We ran r2SCAN+rVV10 on Li$_3$Zn$_4$GaAl$_2$Si$_{10}$S$_{10}$ (Cm) and found that its density is 2.82 g/cm^3, its energy relative to the most stable decomposition products is 23 meV atom⁻¹ and its cohesive energy is 4.16 eV atom⁻¹.